Relaxed structures from a DFT study of the etch step (*Ge)(*GeH)Ge(OH)2 + H2O(g) + NH3(g) → (*Ge)Ge(OH)3 + *GeH2 + NH3(g) (H2O breaking the Ge-Ge chain bond, with NH3 as the proton's relay; once the site has reacted with 1 H2O) on Ge(110), with one H on each top Ge atom

They can include metastable forms, forms that only their symmetry keeps from distorting, and reference structures, such as a clean host or a free molecule. Many lattices were held, and may come from another functional. Learned potentials proposed many of the starting structures, and made any amorphous part.

A slab (60 Ge, 28 H and 3 O atoms), relaxed in r2SCAN+rVV10 with the first 24 atoms held:
91
Lattice="11.9997 0 0 0 11.3135 0 0 0 27.5" pbc="T T F"
H 2 0.518 6
H 6 0.518 6
H 10 0.518 6
H 0 3.724 6
H 4 3.724 6
H 8 3.724 6
H 2 6.175 6
H 6 6.175 6
H 10 6.175 6
H 0 9.381 6
H 4 9.381 6
H 8 9.381 6
Ge 2 1.414 7.253
Ge 6 1.414 7.253
Ge 10 1.414 7.253
Ge 0 2.828 7.253
Ge 4 2.828 7.253
Ge 8 2.828 7.253
Ge 2 7.071 7.253
Ge 6 7.071 7.253
Ge 10 7.071 7.253
Ge 0 8.485 7.253
Ge 4 8.485 7.253
Ge 8 8.485 7.253
Ge 9.986 0.001 9.23
Ge 4.015 4.23 9.239
Ge 11.998 4.236 9.225
Ge 2.002 5.646 9.224
Ge 9.995 5.645 9.228
Ge 6.002 5.658 9.24
Ge 4.009 9.907 9.234
Ge 7.991 9.908 9.235
Ge 11.995 9.925 9.215
Ge 2.009 11.31 9.226
Ge 5.998 0.02 9.309
Ge 7.986 4.224 9.253
Ge 2.014 1.396 11.22
Ge 9.988 1.391 11.236
Ge -0.001 2.782 11.184
Ge 1.977 7.116 11.169
Ge 6.007 7.076 11.232
Ge 10.021 7.097 11.187
Ge 4.004 8.484 11.212
Ge 8.008 8.485 11.215
Ge 11.993 8.537 11.205
Ge 3.997 2.833 11.253
Ge 7.995 2.814 11.271
Ge 5.993 1.4 11.41
Ge 0.001 4.213 13.129
Ge 1.931 5.68 13.107
Ge 10.04 5.65 13.13
Ge 2.017 0.004 13.231
Ge 3.938 4.342 13.162
Ge 8.009 4.305 13.196
Ge 5.983 5.685 13.235
Ge 0.002 9.926 13.227
Ge 9.986 0.015 13.263
Ge 3.951 9.81 13.263
Ge 8.056 9.811 13.268
Ge 6.008 11.14 13.438
H 5.255 2.221 14.859
Ge 0.041 2.841 15.121
Ge 3.94 2.955 15.126
Ge 1.923 6.978 15.132
Ge 10.092 6.991 15.138
Ge 2.034 1.474 15.172
Ge 10.041 1.478 15.221
Ge 5.984 7.075 15.249
Ge 3.897 8.35 15.219
Ge 8.089 8.324 15.206
Ge 0.011 8.461 15.167
Ge 8.336 3.209 15.333
Ge 6.035 0.082 15.99
H 6.971 2.861 15.952
H 8.929 4.284 16.271
H 0.042 3.773 16.36
H 4.079 3.782 16.406
H 1.861 6.031 16.356
H 10.192 6.105 16.4
H 3.613 9.246 16.44
H 1.988 0.614 16.454
H 10.161 0.626 16.498
H 5.992 6.121 16.472
H 8.344 9.206 16.454
H 0.011 9.322 16.454
O 7.576 0.502 16.813
O 5.872 9.786 16.788
O 4.755 0.954 16.901
H 7.463 1.325 17.303
H 6.692 9.687 17.293
H 4.423 0.323 17.555

A slab (60 Ge, 28 H and 3 O atoms), relaxed in r2SCAN+rVV10 with the first 24 atoms held:
91
Lattice="11.9997 0 0 0 11.3135 0 0 0 27.5" pbc="T T F"
H 2 0.518 6
H 6 0.518 6
H 10 0.518 6
H 0 3.724 6
H 4 3.724 6
H 8 3.724 6
H 2 6.175 6
H 6 6.175 6
H 10 6.175 6
H 0 9.381 6
H 4 9.381 6
H 8 9.381 6
Ge 2 1.414 7.253
Ge 6 1.414 7.253
Ge 10 1.414 7.253
Ge 0 2.828 7.253
Ge 4 2.828 7.253
Ge 8 2.828 7.253
Ge 2 7.071 7.253
Ge 6 7.071 7.253
Ge 10 7.071 7.253
Ge 0 8.485 7.253
Ge 4 8.485 7.253
Ge 8 8.485 7.253
Ge 9.986 0.006 9.236
Ge 4.015 4.233 9.236
Ge 11.995 4.235 9.225
Ge 1.999 5.644 9.222
Ge 9.994 5.646 9.23
Ge 6.006 5.659 9.24
Ge 4.01 9.909 9.231
Ge 7.994 9.908 9.238
Ge 11.992 9.927 9.215
Ge 2.008 11.308 9.223
Ge 6.001 0.019 9.306
Ge 7.987 4.221 9.259
Ge 2.012 1.397 11.214
Ge 3.995 2.832 11.245
Ge 11.996 2.782 11.185
Ge 1.974 7.118 11.162
Ge 6.014 7.08 11.23
Ge 10.022 7.095 11.193
Ge 4.003 8.476 11.202
Ge 8.014 8.492 11.225
Ge 11.991 8.541 11.207
Ge 9.984 1.39 11.251
Ge 7.995 2.818 11.286
Ge 5.991 1.401 11.403
Ge 0.012 4.217 13.127
Ge 3.939 4.343 13.149
Ge 10.041 5.645 13.138
Ge 1.935 5.685 13.098
Ge 2.02 0.005 13.223
Ge 8.013 4.295 13.228
Ge 5.985 5.68 13.224
Ge 3.94 9.797 13.247
Ge 11.998 9.936 13.229
Ge 9.985 0.029 13.293
Ge 8.052 9.82 13.288
Ge 5.985 11.132 13.419
H 5.305 2.26 14.843
Ge 0.086 2.854 15.123
Ge 3.974 2.965 15.116
Ge 1.919 6.976 15.124
Ge 10.099 6.994 15.142
Ge 2.074 1.475 15.163
Ge 10.073 1.512 15.245
Ge 5.964 7.061 15.242
Ge 8.076 8.299 15.206
Ge 3.886 8.355 15.216
Ge 0.012 8.469 15.164
Ge 8.364 3.239 15.388
Ge 6.026 0.084 15.949
H 7.026 2.902 16.059
H 8.993 4.346 16.264
H 1.856 6.028 16.347
H 2.052 0.613 16.447
H 0.109 3.793 16.356
H 4.095 3.801 16.39
H 10.21 6.12 16.411
H 3.583 9.253 16.428
O 7.689 0.45 16.503
H 10.241 0.668 16.525
H 5.97 6.106 16.463
H 8.287 9.151 16.486
H 0.019 9.324 16.455
O 5.801 9.846 16.845
O 4.909 1.066 16.957
H 6.687 9.58 17.131
H 7.652 0.923 17.343
H 4.559 0.456 17.622

A slab (60 Ge, 28 H and 3 O atoms), relaxed in r2SCAN+rVV10 with the first 24 atoms held:
91
Lattice="11.9997 0 0 0 11.3135 0 0 0 27.5" pbc="T T F"
H 2 0.518 6
H 6 0.518 6
H 10 0.518 6
H 0 3.724 6
H 4 3.724 6
H 8 3.724 6
H 2 6.175 6
H 6 6.175 6
H 10 6.175 6
H 0 9.381 6
H 4 9.381 6
H 8 9.381 6
Ge 2 1.414 7.253
Ge 6 1.414 7.253
Ge 10 1.414 7.253
Ge 0 2.828 7.253
Ge 4 2.828 7.253
Ge 8 2.828 7.253
Ge 2 7.071 7.253
Ge 6 7.071 7.253
Ge 10 7.071 7.253
Ge 0 8.485 7.253
Ge 4 8.485 7.253
Ge 8 8.485 7.253
Ge 9.982 0.002 9.231
Ge -0.001 4.235 9.227
Ge 4.014 4.23 9.235
Ge 2.004 5.648 9.224
Ge 9.995 5.644 9.228
Ge 6.002 5.659 9.242
Ge 4.013 9.908 9.238
Ge 7.99 9.906 9.24
Ge 11.99 9.928 9.213
Ge 2.009 11.307 9.226
Ge 6 0.021 9.306
Ge 7.987 4.224 9.255
Ge 2.015 1.39 11.223
Ge 9.986 1.382 11.244
Ge 3.998 2.828 11.242
Ge 11.997 2.775 11.185
Ge 1.978 7.135 11.158
Ge 6.009 7.076 11.238
Ge 10.017 7.091 11.192
Ge 4.012 8.496 11.232
Ge 8.009 8.486 11.228
Ge 11.987 8.539 11.202
Ge 8 2.817 11.276
Ge 6 1.4 11.402
Ge 0.002 4.215 13.121
Ge 3.92 4.361 13.126
Ge 10.032 5.643 13.138
Ge 1.916 5.693 13.081
Ge 2.018 0.002 13.241
Ge 8.011 4.286 13.221
Ge 5.981 5.674 13.233
Ge 0.006 9.913 13.235
Ge 9.998 0.009 13.279
Ge 3.966 9.828 13.295
Ge 8.06 9.807 13.293
Ge 6.027 11.168 13.438
H 5.221 2.194 14.67
Ge 0.067 2.86 15.122
Ge 3.951 2.948 15.058
Ge 1.913 6.957 15.12
Ge 10.074 6.978 15.147
Ge 2.048 1.477 15.18
Ge 10.083 1.482 15.229
Ge 3.887 8.331 15.231
Ge 8.065 8.306 15.234
Ge 0 8.442 15.174
Ge 8.307 3.135 15.343
Ge 5.971 7.049 15.257
H 6.924 2.652 15.808
Ge 6.165 0.167 15.97
H 4.192 3.749 16.342
H 1.857 5.996 16.333
H 0.068 3.795 16.358
H 8.738 4.199 16.376
H 10.174 6.072 16.396
H 2.057 0.629 16.472
H 10.284 0.637 16.503
H 5.978 6.087 16.473
H 8.273 9.134 16.521
H 3.533 9.159 16.492
H 0.008 9.303 16.461
O 7.764 0.495 16.708
O 5.883 9.855 16.686
O 4.999 1.086 16.985
H 8.033 10.989 17.146
H 5.133 9.944 17.288
H 5.483 1.733 17.514

A slab (60 Ge, 28 H and 3 O atoms), relaxed in r2SCAN+rVV10 with the first 24 atoms held:
91
Lattice="11.9997 0 0 0 11.3135 0 0 0 27.5" pbc="T T F"
H 2 0.518 6
H 6 0.518 6
H 10 0.518 6
H 0 3.724 6
H 4 3.724 6
H 8 3.724 6
H 2 6.175 6
H 6 6.175 6
H 10 6.175 6
H 0 9.381 6
H 4 9.381 6
H 8 9.381 6
Ge 2 1.414 7.253
Ge 6 1.414 7.253
Ge 10 1.414 7.253
Ge 0 2.828 7.253
Ge 4 2.828 7.253
Ge 8 2.828 7.253
Ge 2 7.071 7.253
Ge 6 7.071 7.253
Ge 10 7.071 7.253
Ge 0 8.485 7.253
Ge 4 8.485 7.253
Ge 8 8.485 7.253
Ge 2.016 0.004 9.234
Ge 0.003 4.235 9.226
Ge 7.985 4.235 9.233
Ge 2.006 5.647 9.229
Ge 9.999 5.646 9.223
Ge 5.993 5.659 9.24
Ge 0.011 9.926 9.214
Ge 4.008 9.907 9.242
Ge 7.987 9.91 9.231
Ge 9.992 11.306 9.224
Ge 5.998 0.021 9.306
Ge 4.011 4.221 9.259
Ge 9.985 1.394 11.216
Ge 0.004 2.776 11.183
Ge 8.004 2.833 11.237
Ge 1.985 7.092 11.195
Ge 5.983 7.08 11.232
Ge 10.028 7.131 11.156
Ge 0.016 8.541 11.205
Ge 3.988 8.498 11.239
Ge 7.992 8.482 11.206
Ge 2.014 1.382 11.252
Ge 3.999 2.814 11.283
Ge 6.005 1.402 11.401
Ge 11.992 4.215 13.12
Ge 8.072 4.355 13.128
Ge 1.966 5.638 13.138
Ge 10.076 5.69 13.081
Ge 9.978 0.009 13.234
Ge 3.984 4.275 13.233
Ge 6.009 5.666 13.216
Ge 8.042 9.821 13.248
Ge 11.996 9.931 13.229
Ge 2.006 0.025 13.298
Ge 3.946 9.822 13.309
Ge 5.998 11.162 13.434
H 6.708 2.274 14.775
Ge 11.911 2.859 15.118
Ge 8.029 2.985 15.094
Ge 1.92 6.983 15.142
Ge 10.104 6.958 15.122
Ge 1.912 1.504 15.249
Ge 9.92 1.486 15.169
Ge 6.013 7.035 15.239
Ge 3.931 8.308 15.24
Ge 8.11 8.295 15.155
Ge 0.004 8.459 15.165
Ge 3.668 3.174 15.379
H 5.012 2.736 15.948
Ge 5.885 0.145 15.959
H 11.89 3.804 16.347
H 3.147 4.274 16.317
H 10.133 6.014 16.346
H 7.889 3.836 16.365
H 1.802 6.095 16.401
H 8.404 9.166 16.421
O 4.206 0.423 16.509
H 9.925 0.629 16.456
H 1.695 0.665 16.524
H 6.039 6.088 16.464
H 11.99 9.31 16.458
H 3.726 9.094 16.552
O 6.97 1.199 16.927
O 6.062 9.917 16.864
H 6.993 9.665 16.953
H 3.933 10.936 16.981
H 6.953 0.86 17.832
